Simulation summary

At the one-shot HSE06 on r2SCAN+rVV10 orbitals and geometries level, a free-standing (001) slab of tetragonal (P42/nmc) Hf₀.₅Zr₀.₅O₂ with 6 cation layers (3.6 x 3.6 x 5.2 Å reference cell for hkl, interleaved Hf and Zr planes, top and bottom surfaces each with 3 H₂O adsorbed per 26 Å² cell) (remark: not checked against measurements; the film left that phase as it relaxed, and what it became depends on the search; some molecules are loosely bound and turn easily; sensitive to the arrangement of H; the k-mesh can miss a band edge) shows a mean IE of the two faces of 7.28 eV, a mean of the top- and bottom-surface EAs of 1.51 eV and a calculated bandgap energy (counting any surface states) of 5.8 eV. At the HSE06 on r2SCAN+rVV10 geometries level, a free-standing (001) slab of monoclinic (P21/c) ZrO₂ with 6 cation layers (27 Å² surface cell, 1 × (one O swapped for 2 Cl) on each of the top and bottom faces) (remark: this method missed its lab check; the k-mesh can miss a band edge) shows a depth of the bulk valence band maximum below the average of the two surface vacuum levels of 9.10 eV. According to r2SCAN+rVV10, a free-standing (112) film of 8 cation layers cut from tetragonal (P42/nmc) HfO2 (indexed on a 3.6 × 3.6 × 5.2 Å cell, with 1 × (O replaced by NH) on each face per 36 Å² cell) (remark: the same calculation in HSE06 missed its lab check; it may have no barrier to the lower form; sensitive to the arrangement of H; only metastable; the k-mesh can miss a band edge) has a depth of the bulk valence band maximum below the average of the two surface vacuum levels of 7.36 eV.